Calculated properties

lithium sulfide (LiS$_8$) (space group #2), external pressure of 4.5 GPa / HSE06+D3(BJ) (remark: without LO-TO splitting) / highest phonon wavenumber at q = 0 (without LO–TO splitting) 755 cm^-1